DFT results

crystal & system & method & remark & distance from Sn to its nearest atom [Å] \\
\hline
Sn_i in amorphous HfO$_2$ & net charge 0, mean of per-cell minimum-energy sites & r2SCAN & this method missed its lab check; a learned potential made the glass & 2.16 \\